Calculated properties

complex of one Sr impurity and an adjacent vacancy (CN = 4 vacant site) in polar-phase HfO2 with Δμ(O) = −3 eV
functional: r²SCAN (Freysoldt)
trap depth of the first electron: 1.63 eV
photoionization energy of the first trapped electron: 2.72 eV
correlation energy (U): 0.480 eV
E_binding: 1.82 eV